Crystal  Symmetry  Case  Method  Remark  Result  experiment
SiGe  R-3m  -  MS2  -  computed widest DOS gap near the Fermi level E_F 0.858 eV; computed HOMO-LUMO energy gap ΔE_HL 0.858 eV  Si0.5Ge0.5 (alloy, amorphous): optical gap = 1.45 eV (film, hydrogenated a-Si,Ge:H, about 50 at.% Ge, glow discharge, Tauc plot)
β-silicon carbide  -  (110) facet, slab thickness 6.2 Å, H-passivated  WC  doubtful: it includes the strain energy of another functional's geometry  surface formation energy with respect to the bulk and H₂ molecules -0.087 J/m^2  -
InGa₃Se₄  P3m1, No. 156  Sb dopant on a Se site (Sb(Se)) (site 3 of 4), 6.25% Sb-doped, under -1% (0001) epitaxial strain  PBE+D4  doubtful: the moment doesn't fit the electron count, so bands are partly filled on this k-mesh  total spin magnetic moment of the cell 0.556 μ_B; largest on-site spin moment 0.322 μ_B  -
TiTaCN  R3m, No. 160  (112̄0) facet, 6.1 Å thick  DFT (PBE)  -  work function φ 3.49 eV  -
orthorhombic palladium monosilicide  -  (001) facet, 6.0 Å thick  DFT (PBE)  -  density of electronic states g(E) within roughly 0.2 eV on either side of the Fermi level 0.454 states/eV per atom  -
rock-salt LaO  Fm-3m  F substituting for O, 1 in 16  DFT (PBEsol)  -  substitution energy 1.01 eV  -
NbReSi  P31m, No. 157  neutral Re on the Si site (Re(Si)) (6-fold site), 27-atom supercell, referenced to the pure elements  LAK  doubtful: it includes the strain energy of another functional's geometry  formation enthalpy 2.88 eV  -
MgSc3In3HfO12  C2  -  DFT (PBE)  -  calculated density 4.903 g/cm^3; mean NN distance 2.019 Å; lattice parameter a 11.51 Å; cell parameter along the b axis 9.364 Å; lattice parameter c 5.872 Å; conventional unit-cell parameter β 110.7 deg  -
HfSnSeSTe₂  -  2D sheet  DFT (PBE)  -  E_f -0.61 eV per atom  -
hafnium titanate  I4₁md, No. 109  (110) facet, 9.4 Å thick  DFT (PBE)  doubtful: it includes the strain energy of another functional's geometry  surface energy per unit area 0.83 J/m^2  -
GeSi₃  P3m1, No. 156  (112̄0) facet, slab thickness 11.7 Å, H-passivated  MACE-MPA-0 (machine-learned potential)  -  surface formation energy with respect to the bulk and H₂ molecules 0.081 J/m^2  -
sulvanite-type copper vanadium selenide  -  Co dopant on a Cu site (Co(Cu)), substitution level 1/12  PET-OMat-S (machine-learned potential)  -  substitution energy 0.47 eV  -
B2 MnV  -  In dopant on a vanadium site (In(V)), substitution level 1/16  DFT (PBE)  -  density of electronic states g(E) within roughly 0.4 eV on either side of the Fermi level 0.554 states/eV per atom  -
Ga₄AlP₂As₃  Cm, No. 8  Se dopant on an As site (Se(As)) (site 2 of 3), substitution level 1/9  r2SCAN+D3(BJ)  -  computed widest DOS gap near the Fermi level E_F 1.445 eV; computed HOMO-LUMO energy gap ΔE_HL 0.000 eV  -
antifluorite magnesium germanide  -  As dopant on a Ge site (As(Ge)), substitution level 1/8  DFT (PBE)  -  substitution energy -0.47 eV  -
hafnium germanate  Cmmm, No. 65  -  DFT (PBEsol)  -  computed E_g^dir 1.584 eV  -
Nb₆AlAu  Pm3̄, No. 200  -  DFT (PBEsol)  doubtful  density of electronic states g(E) within roughly 0.4 eV on either side of the Fermi level 1.284 states/eV per atom  -
Al₃GaO₆  R3, No. 146  -  SevenNet-0 (machine-learned potential)  -  volume 9.1 A^3/atom  -
Zn4SnGeSi2N8  P1  -  PET-OMat-S (machine-learned potential)  -  Hill shear modulus 93.19 GPa; polycrystalline Young's modulus (Hill) 234.9 GPa; highest Gamma-point phonon wavenumber of the calculated cell 824.4 cm⁻¹; excess enthalpy over a mechanical mixture of Pc Zn₂GeSiN₄ and Pc Zn₂SnSiN₄ 9.022 meV per atom  -
Sn2Si3Ge5  Cm  neutral Ge-on-Si antisite (site 1 of 2), 30-atom cell  vdW-DF-C09  -  computed HOMO-LUMO energy gap ΔE_HL 0.158 eV  -
chalcopyrite MgSnAs₂  I4̄2d, No. 122  (110) facet, 4.3 Å thick  revPBE+D3(BJ)  -  electron affinity 4.04 eV  -
MoSeTe  P63mc  -  rSCAN  -  electron effective mass 0.50 m_e  -
diamond-cubic germanium  Fd3̄m, No. 227  (111) facet, slab thickness 16.4 Å, H-passivated  DFT (PBE)  doubtful: it includes the strain energy of another functional's geometry  surface formation energy with respect to the bulk and H₂ molecules 0.206 J/m^2  -
titanium monosilicide  Cmmm, No. 65  Nb dopant on a Ti site (Nb(Ti)), Nb doping level: 6.25%  DFT (PBEsol)  -  density of electronic states g(E) within roughly 0.4 eV on either side of the Fermi level 0.594 states/eV per atom  -